* C15 NbCr2: AM05 spin moment at the Nb site 0.00 μB, spin moment at the Cr site 0.00 μB
* Cr3Si-type Nb3Al: DFT (PBEsol) spin moment at the Nb site 0.00 μB